Simulation summary

1. Cu2SiS2Te (space group Imm2): GGA-PBEsol K0 80 GPa
2. MgZn2Cl6 (space group C2/m), -2.25% biaxial strain in the (001) plane, other dimensions held: PBE0 calculated minimum direct band gap 6.915 eV
3. V10Ru (space group C2/m): r²SCAN+rVV10 DOS near EF (about ±0.4 eV) 1.231 states/eV per atom
4. CoNi2Pd (space group P4/mmm), -1% biaxial strain in the (001) plane: EAM (force field) energy difference ΔE with respect to the unstrained lattice 1.093 meV per atom, mean in-plane stress (negative in compression) -1.496 GPa
5. ErPdAs2 (space group P4/nmm): PET-OMat-S (machine-learned potential) (remark: not the ground state) Voigt–Reuss–Hill shear modulus 40.73 GPa, Young's modulus E in the Hill approximation 106.4 GPa, c11 135.7 GPa, c12 65.34 GPa, c13 74.92 GPa, c33 124.6 GPa
6. Co4Si5 (space group I4/mmm): SevenNet-0 (machine-learned potential) Voigt–Reuss–Hill shear modulus 39.24 GPa, Young's modulus E in the Hill approximation 111.3 GPa, c11 375.0 GPa, c12 122.1 GPa, c13 206.8 GPa, c33 243.2 GPa
7. Fe7Ni2 (space group P-3m1): MEAM (force field) (remark: without LO-TO splitting) highest Γ-point phonon frequency 283 cm⁻¹
8. Ag5Al7 (space group Amm2): MACE-MPA-0 (machine-learned potential) enthalpy of formation -0.04 eV per atom
9. cotunnite (lead chloride), +1.5% shear strain between [010] and [100]: GLLB-SC directionally averaged hole effective mass (harmonic mean) 1.981 mₑ
10. antifluorite potassium hexabromoosmate, -2% uniaxial strain along [111]: r²SCAN DOS near EF (about ±0.2 eV) 0.572 states/eV per atom, spin polarization P close to the Fermi level -100 %, maximum spin magnetic moment on a single atom 1.516 Bohr magnetons, energy difference ΔE with respect to the unstrained lattice 1.042 meV per atom, uniaxial stress σ (positive in tension) -0.537 GPa
11. SrZn2InGe (space group I4mm): GGA-PBEsol DOS near EF (about ±0.2 eV) 0.222 states/eV per atom
12. beta-lithium orthotantalate, +2% uniaxial strain along [001], other dimensions held: MACE-MPA-0 (machine-learned potential) energy difference ΔE with respect to the unstrained lattice 2.428 meV per atom, uniaxial stress σ (positive in tension) 3.859 GPa
13. Ni3InSnS2 (space group R-3m): HISS DOS near EF (about ±0.2 eV) 0.273 states/eV per atom
14. La2Zr2O7 (space group P21): HSE me* 1.94 mₑ
15. LiTaO3 (lithium tantalate) (space group R-3c), +2.25% shear strain between [0001] and [1-100]: r²SCAN energy difference ΔE with respect to the unstrained lattice 2.066 meV per atom, stress in shear 2.768 GPa
16. Pb6SiGeO2 (space group P4/mmm): HSE calculated band gap Eg 0.00 eV